LDA predicts that Cs₂KRbS₆ (010) (Cm, no. 8) (thickness t = 7.6 Å) has an ionisation energy of 4.56 eV. PBEsol predicts that an atomically thin sheet of GeSb₂SeTe₃ (remark: doubtful) has an ionisation energy of 4.33 eV. PBEsol predicts that the (112̄0) surface of LiBiO₃ (lithium bismuthate) (R3̄c, no. 167) (thickness t = 10.8 Å) has an ionisation energy of 7.34 eV. r²SCAN predicts that the (010) surface of Y2GaAlN4 (Cm) (5.2 Å film) has an ionisation energy of 3.80 eV.